First-principles data

formula; symmetry; method; formation energy from the elements [eV per atom]
Li24CuZn7P4; P3m1; r2SCAN; -0.41
Co4Sc3Cr2V3O16; P2; r2SCAN; -2.51